First-principles data

| crystal | space group | functional | result |
|---|---|---|---|
| I₆KPa | #12 | r²SCAN+rVV10 shifted to the HSE06 gap | refractive index at long wavelengths 2.05; electronic permittivity 4.20; refractive index at 589 nm 2.22; birefringence at long wavelengths 0.027; birefringence at 589 nm 0.045; onset of direct absorption at 1 per μm 2.70 eV |
| GaInS₅Sr₂ | #36 | r2SCAN meta-GGA | electron effective mass 0.46 m_e |
| IrCu2Ga8 | C2/m | r2SCAN meta-GGA | nearest neighbours (Ga–Ga) 2.43 Å; nearest neighbours (Ir–Ga) 2.49 Å; nearest neighbours (Cu–Ga) 2.61 Å |
| NiPt₄Rh₅ | #123 | r2SCAN meta-GGA | shear modulus 113 GPa; Young's modulus 296 GPa; Poisson ratio 0.31; density 15.9 g/cm³; hydrostatic bulk modulus 256 GPa; universal anisotropy index 0.32 |
| Rb₂CuCl₄·2H₂O | #136 | r2SCAN meta-GGA | magnetic moment 0.08 μB/atom |
| Ti2Ni9Sb | P4/mmm | r2SCAN meta-GGA | electrons per atom (filled shells, Sb 5p) 3.6; band centre from the Fermi level (filled shells, Sb 5p) -5.52 eV |
| Cd2TeS | P3m1 | r²SCAN+rVV10 shifted to the HSE06 gap | refractive index at 589 nm (across c) 2.61; refractive index at 589 nm (along c) 2.76 |
| Hf₂S₄Ti | #12 | r2SCAN meta-GGA | electrons per atom (filled shells, Hf 5d) 3.0; electrons per atom (filled shells, Ti 3d) 2.9; band centre from the Fermi level (filled shells, Ti 3d) -2.13 eV; electrons per atom (filled shells, S 3p) 4.6; band centre from the Fermi level (filled shells, S 3p) -4.80 eV |
| Cu₂O₄Tl₃ | #15 | HSE06 hybrid DFT | calculated band gap 1.09 eV |
| Ba2RhInN | P4/mmm | r²SCAN+rVV10 | interband ε2 (0.5 eV) 67; interband ε2 (0.75 eV) 42; interband ε2 (1 eV) 38; interband ε2 (1.25 eV) 24; interband ε2 (1.5 eV) 15; interband ε2 (2 eV) 8.0 |
| Ca₃Ga₄Sr₂ | #14 | r2SCAN meta-GGA | mean Bader charge (Sr) 1.31 e; mean Bader charge (Ca) 1.31 e; mean Bader charge (Ga) -1.64 e |
| O₁₂Pu₃SrTl₂ | #2 | r²SCAN+U | electrons per atom (filled shells, Pu 5f) 4.7; band centre from the valence band top (filled shells, Pu 5f) -2.05 eV; electrons per atom (filled shells, O 2p) 4.5; band centre from the valence band top (filled shells, O 2p) -2.45 eV |
| Ir₃Sr | #166 | r2SCAN meta-GGA | interband ε2 (0.5 eV) 101; interband ε2 (0.75 eV) 73; interband ε2 (1 eV) 51; interband ε2 (1.25 eV) 40; interband ε2 (1.5 eV) 37; interband ε2 (2 eV) 30 |
| Al₃Ca₄Ge | #25 | r2SCAN meta-GGA | formation energy -0.40 eV/atom |
| NbAlB4 | Immm | r2SCAN meta-GGA | colour CIELAB (L*) 73; colour CIELAB (a*) 0.00; colour CIELAB (b*) 4; colour CIELAB (C*) 4 |
| La2MgSb4 | P-4m2 | r²SCAN+rVV10 | colour CIELAB (L*) 69; colour CIELAB (a*) 1; colour CIELAB (b*) -6; colour CIELAB (C*) 6 |